Simulation summary

With r2SCAN, we obtain for S_N at an a-type edge threading dislocation in GaN (P6_3mc, No. 186) (Burgers vector 1/3⟨11-20⟩, line along [0001], glide plane (1-100), core structure: 8 ring, one defect per 10.4 Å of line) a nearest-neighbour distance of S in the bulk, charge state +1 of 2.26 angstrom and a Löwdin charge of S in the bulk, charge state +1 of -0.09 e.